## the reaction Al(CH3)* → Al* + CH3* on Pt(111)
harmonic transition-state theory on r2SCAN+rVV10//rev-vdW-DF2 results
remark: the same calculation in rev-vdW-DF2 missed its lab check on barriers; a much lower path may exist
200 °C forward rate constant, log10(k/s⁻¹): -0.1
300 °C forward rate constant, log10(k/s⁻¹): 2.0
400 °C forward rate constant, log10(k/s⁻¹): 3.4
log10 of the backward rate constant in site⁻¹ s⁻¹ at 300 °C and unit coverages: 7.4

## post-reactive complex in the gas-phase reaction of GaHF$_{2}$ with H$_{2}$ to give GaH$_{2}$F and HF, singlet state
PBE0-D3(BJ)//ωB97X-D3(BJ) results
remark: not checked against measurements
H$_{rel}$ (298 K, separated reactants as zero): 24.6 kJ/mol

## α-gallium mononitride, substitutional Fe on the Ga site paired with substitutional Li on the Ga site, charge -2, spin 5/2, about Cs symmetry, nucleus: Ga with 4 N at 1.93 to 1.96 Å, 3.21 Å from the atom with the most spin, mean of 2 alike
r2SCAN on HSE06 geometries results
⁶⁹Ga quadrupolar coupling constant C$_{Q}$: -5.68 MHz
net spin within the atom's Voronoi cell: 0.011 electrons

## the reaction CH3CH2OH* → CH3CH2O* + H* on Ru(0001) precovered with 9.8 O per nm², 1.02 nm² cell
harmonic transition-state theory on rev-vdW-DF2 results
remark: this method missed its lab check on clean surfaces' barriers
200 °C forward rate constant, log10(k/s⁻¹): 2.5
300 °C forward rate constant, log10(k/s⁻¹): 4.4
400 °C forward rate constant, log10(k/s⁻¹): 5.7
log10 of the backward rate constant in site⁻¹ s⁻¹ at 300 °C and unit coverages: 7.0

## the reaction Al(CH3CH(CH2)CH3)2* + RuCl4* → Al(CH3CH(CH2)CH3)2Cl* + RuCl3* on Al/Ru-terminated RuAl(110)
rev-vdW-DF2 results
remark: this method missed its lab check
barrier height from the separately adsorbed reactants: 0.80 eV

## gaseous Ga(iPr), name: isopropylgallium
binary-encounter-Bethe (BEB) theory on Hartree-Fock orbitals with an ωB97M-V threshold results
remark: this method missed its lab check
σ$_{max}$ (total electron-impact ionization): 12.0 Å²

## MgZn7Se8 in F-43m, Bi on Mg's site, an ordered alloy
HSE results
remark: a further charge may be stable; a charge may not be stable
max. stable charge state q: 1 e

## non-crystalline ZrO$_{2}$, one triplet O2 molecule, at one cell's bottleneck, in a ring of 5 Zr and 5 O atoms, centred 1.09 Å from the nearest atom of the undisturbed glass, closest contact O to O 2.15 Å
PBE0-D3(BJ) on r2SCAN+rVV10 geometries results
remark: not checked against measurements; a learned potential made the glass; bonds of the glass change; the search can miss sites where the gas takes an electron or reacts; for the intact gas, which may also react with the glass; the gas is partly an ion, which semilocal DFT favours; some of the gas's spin passes to the glass; one of the path's saddles is unconfirmed, so the barrier may be too low; a lower path may be missing
energy barrier for permeation from the gas phase to the highest saddle point on the most favourable path through the glass: 5.29 eV
E$_{TS}$ − E$_{min}$ for diffusion (TS: highest point of the easiest path through the glass, min: lowest-energy site): 4.36 eV

## Sn at the W Σ3 (112) symmetric tilt GB with [1$\bar{1}$0] tilt axis (bcc), substitutional at the most compressed W site, one solute per 0.74 nm²
r²SCAN results
remark: this method missed its lab check
E$_{seg}$ vs. substitutional solute in bulk W (E$_{seg}$ < 0: segregation favored): -0.05 eV

## hydroxyl-covered wurtzite-type ZnO(0001) bearing 5.6 bridge-bonded OH groups per square nanometer, surface Zn atom (bonded to 4 O; 1.3 Å below the adsorbate-free surface's top heavy atom; one of 2 alike) beside intact adsorbed N2H4, surface coverage 0.92 nm⁻²
r2SCAN ΔSCF on r2SCAN+rVV10 geometries results
remark: the slab has an unscreened polarization field; the slab's own field lowers the top's lines by roughly 0.2 eV against the substrate's; a bond of the surface opens
E$_{B}$(Zn 2p3/2) − E$_{B}$(substrate Zn 2p3/2): 0.53 eV
initial-state term of ΔE$_{B}$(Zn 2p3/2) relative to the substrate line: 0.27 eV

## one additional He atom incorporated in an amorphous W$_{2}$N matrix, averaged over supercells, no ZPE correction
r²SCAN results
remark: not checked against measurements; a cell of the glass isn't fully settled; a learned potential made the glass
solution energy at the most stable site per atom, relative to He gas: 0.98 eV

## amorphous In-Zn oxide (In:Zn = 2:1), O atom (neighbours Zn at 1.95 Å (which has 5 O), In at 2.10 Å (6 O), In at 2.20 Å (5 O), In at 2.36 Å (6 O); 2.47 Å from the defect) at interstitial H (charge -1; as H on metal; nearest metals Zn at 2.0 Å, In at 2.0 Å, Zn at 2.0 Å, Zn at 2.3 Å and Zn at 3.1 Å)
r²SCAN results
remark: such values missed their lab check; a learned potential made the glass; it may ionize in a larger cell; usually not the lowest form at this charge
¹⁷O NMR quadrupolar coupling parameter C_Q: 2.33 MHz
quadrupole asymmetry parameter η: 0.80

## distorted cubic TaN(100) without adsorbates, surface Ta atom (bonded to 5 N, and to O of the adsorbate; 0.3 Å below the adsorbate-free surface's top heavy atom) beside reacted MoOCl4 (split into Cl4Mo (on N and Ta) and O (on Ta)), surface coverage 0.65 nm⁻²
r2SCAN+rVV10 results
remark: the thin slab distorts; the surface is metastable, as it has a lower form; other products may be lower
min. Ta-N bond distance: 2.15 angstrom
maximum bond distance r$_{max}$(Ta–N): 2.48 angstrom
surface–adsorbate Ta–O bond length: 1.79 angstrom

## amorphous ternary oxide containing gallium and zinc in a mole ratio of 1 to 1, O atom (neighbours Ga at 1.81 Å (which has 4 O), Zn at 1.91 Å (4 O), Zn at 1.96 Å (4 O); 2.28 Å from the defect) at an O vacancy (charge +2; the missing O was bonded to 2 Ga and 1 Zn; nearest metals Ga at 2.0 Å, Ga at 2.1 Å, Zn at 2.1 Å, Ga at 2.2 Å and Ga at 3.2 Å), spectral broadening 1 eV, measured ZnO peak used as the energy calibration standard
r2SCAN with half a core hole results
remark: not checked against measurements; a learned potential made the glass; includes a lasting rearrangement of the glass
maximum cross-section σ$_{max}$ of the 1st of 3 O K-edge absorption peaks: 1.28 Mb
O K-edge absorption cross section at the 2nd of 3 peaks: 0.60 Mb
peak absorption cross section σ$_{peak}$ at the oxygen K edge (3rd peak out of 3): 0.45 Mb

## hydroxylated hexagonal La$_{2}$O$_{3}$(0001) with a surface OH concentration of 10.0 × 10¹⁴ cm⁻², reaction O-H* + O-Ta(NMe2)4* → (O)2Ta(NMe2)3* + HNMe2 (later ligand exchange; following O-H* + Ta(NMe2)5 → O-Ta(NMe2)4* + HNMe2; the grafted Ta is bonded to one O of the surface), slab model with a 1.20 nm² lateral cell
RPBE//r2SCAN+rVV10 results
remark: not checked against measurements
reaction energy to the separated products: -0.20 eV
reaction energy to infinitely separated products (best site among those sampled): -1.03 eV
energy of reaction to the adsorbed products (desorption not included): 0.13 eV
energy needed to release the adsorbed product into the gas phase: -0.34 eV

## (0001) face of β-Si$_{3}$N$_{4}$ bearing 6.0 NH$_{2}$ and 6.0 NH per 100 Å², reaction Al-N-H* + Ti(NMe2)4 → Al-N-Ti(NMe2)3* + HNMe2 (next cycle's ligand exchange; following N-H* + AlMe3 → N-AlMe2* + CH4 and then N-AlMe2* + NH3 → N-AlMe(NH2)* + CH4 and then N-AlMe(NH2)* + NH3 → N-Al(NH2)2* + CH4; the grafted Al is bonded to one N and two NH2 of the surface), simulation box cross-sectional area: 1.50 nm2
HSE06-D3(BJ)//r2SCAN+rVV10 results
remark: not checked against measurements
reactant adsorption energy (negative if bound): -0.86 eV
ΔE from infinitely separated reactants to infinitely separated products: -0.59 eV
energy change on going from infinitely separated reactants to surface-bound products, before any desorb: -0.87 eV
energy change on desorption of the product molecule (adsorbed → gas): 0.28 eV

## amorphous In-Ga-Zn oxide (In:Ga:Zn = 4:1:1), In atom (bonded to 5 O; 3.19 Å from the defect) at an O vacancy holding two H (charge +2; as one H on metal and a hydroxyl; the missing O was bonded to 3 In; nearest metals In at 2.1 Å, In at 2.1 Å, In at 2.2 Å, In at 3.0 Å and In at 3.5 Å)
r²SCAN results
remark: not checked against measurements; a learned potential made the glass; the structure isn't a minimum in HSE06; without the cell's charged background, about 0.2 eV higher per unit of positive charge; with the core hole its sign may differ
initial-state ΔBE(In 1s) vs. the In mean in the defect-free film: 0.39 eV
ΔE$_{B}$(In 1s, initial state) with respect to the same site in the defect-free cell: 0.06 eV

## Bi5 cluster adsorbed on monolayer WS$_{2}$, lowest-energy structure found, unreacted with the surface
rev-vdW-DF2 results
remark: the same calculation in r2SCAN+rVV10 missed its lab check
per-atom dissociation energy of the supported cluster into isolated adatoms: 1.95 eV
E_(N−1) + E$_{1}$ − E$_{N}$ (adsorbed clusters and isolated adatom): 1.45 eV
per-atom atomisation energy of the adsorbed cluster into gas-phase atoms, leaving the clean slab: 2.28 eV
fragmentation energy into adsorbed clusters of 3 and 2 atoms: 2.15 eV

## gas-phase oxidative addition Ir(MeC(NMe)2)(CO)$_{2}$ + Si$_{2}$H$_{6}$ → Ir(MeC(NMe)2)(SiH$_{3}$)$_{2}$(CO)$_{2}$, Me-amd: N,N'-dimethylacetamidinate
ωB97X-D3(BJ) results
Hirshfeld charge q_Ir in reactant 1: 0.06 e
Si-Si bond length (reacting bond, second reactant): 2.33 angstrom
MBO(Si–Si) for the reacting bond in the second reactant: 0.95
Hirshfeld charge of the reacting Si atom in the second reactant: 0.2 e

## BN in F-43m, C on B's site next to Mg on B's site, in its lowest form at each charge
DD-r2SCAN results
remark: not checked against measurements
lowest eigenvalue of the elastic dipole tensor in charge state -2, with the Fermi level at the VBM (positive for lattice expansion): 23.8 eV
second-largest principal value of the elastic dipole tensor P$_{ij}$ at q = -2 with the Fermi level at the valence band edge (positive sign for expansion): 32.5 eV
largest principal value of the elastic dipole tensor in charge state -2 with the Fermi level at the VBM (positive for lattice expansion): 50.9 eV

## Zn$_{0.67}$Mg$_{0.33}$O (wurtzite), Ca content 4.17% of cation sites, stress-free, single Zn$_{30}$Mg$_{16}$Ca$_{2}$O$_{48}$ special quasirandom structure, lowest-barrier path found without constraints for polarization reversal in 48 formula units
HSE06 on r2SCAN+rVV10 geometries results
remark: not checked against measurements; its saddle is one of uniform reversal
ferroelectric switching energy barrier: 64.1 meV per formula unit

## antipolar Pbca phase of Hf$_{0.5}$Zr$_{0.5}$O$_{2}$ with La and Ta substituted on 6.25% and 6.25% of the cation sites, respectively, epitaxially strained to the (001) plane of the polar phase at 0% biaxial strain, in its own lowest-energy orientation, single Hf$_{14}$Zr$_{14}$La$_{2}$Ta$_{2}$O$_{64}$ SQS
HSE06 on r2SCAN+rVV10 geometries results
remark: not checked against measurements
highest occupied level relative to that of the polar Pca2_1 film, aligned at the anions: -0.04 eV
conduction-band-minimum shift from the polar Pca21 film's value, anion-aligned: -0.11 eV

## α-quartz SiO2 in P3221, C on O's site next to C on O's site, in its lowest form at each charge
DD-r2SCAN results
remark: not checked against measurements
trap level E$_{t}$ − E$_{v}$ (-1/0): 7.61 eV

## zinc-blende gallium monophosphide in F$\bar{4}$3m, substitutional As on the Ga site, spin state with total moment 0 μB for defect charge +2 and 1 μB for defect charge +1
DD-r2SCAN results
remark: the same atoms are lower as another defect; such values missed their lab check
photon energy of vertical emission on electron capture at charge +2, if radiative: 1.36 eV
vertical optical ionization energy, electron to the conduction band, initial charge state +1: 1.85 eV
vertical emission energy for radiative capture of a hole by the defect in charge state +1: 0.51 eV
vertical photoionisation energy for hole release from charge state +2: 0.99 eV